Simulation summary

Ni2Pd4Ge3 (Amm2) was studied in MACE-MPA-0 (machine-learned potential), where its volume equals 14.5 Å³/atom. The (10-11) surface of Ca₄Ag₂Ga (R-3m) (4.4 Å slab) was studied in HSE06 (remark: doubtful: it includes the strain energy of another functional's geometry), where its surface energy equals 0.65 J/m2. Within rVV10, TeAsCl (Cmc2₁) is found to have a theoretical band gap of 0.83 eV. Mn₂Co₂Ni₅ (C2/m) was studied in r²SCAN, where its volume equals 11.3 Å³/atom. Neutral Bi_Mn in MnBiS₂Cl (Pnma) (40-atom supercell) was studied in r2SCAN+rVV10 (remark: not the ground state), where its largest spin moment on one atom equals 4.515 μB. Within vdW-DF3-opt2, Sr₃Pd₇Si₂ (C2/m) is found to have a density of states within about 0.4 eV of the Fermi level of 0.393 states/eV per atom. Within PBEsol, the (100) surface of Ag₂GaBS₄ (I-4) (11.0 Å slab) is found to have an ionization potential of 5.70 eV. The (10-10) surface of NiWP₂ (P6₃/mmc) (14.4 Å slab) was studied in r2SCAN+rVV10, where its theoretical band gap equals 0.00 eV. Se_Te in PtTe (R-3m) (1 of 26 replaced) was studied in r²SCAN, where its density of states within about 0.4 eV of the Fermi level equals 0.420 states/eV per atom. Si_Al in Sr₂Al₃Sn (R-3m) (1 of 12 replaced) was studied in HSE06, where its density of states within about 0.4 eV of the Fermi level equals 0.324 states/eV per atom. Within r²SCAN, Mn_Cu (next to 4 Ag and 8 Al) in AgCu₃Al₁₂ (Fmmm) (1 of 6 replaced) is found to have a lattice constant a of 5.583 Å, a lattice constant b of 5.598 Å, a lattice constant c of 30.91 Å, a mean distance from the doped site to its 12 nearest neighbours of 2.758 Å and a change in volume per atom of 0.525 %. The (110) surface of K₂LiInAs₂ (Cmce) (14.8 Å slab) was studied in r²SCAN, where its ionization potential equals 3.71 eV.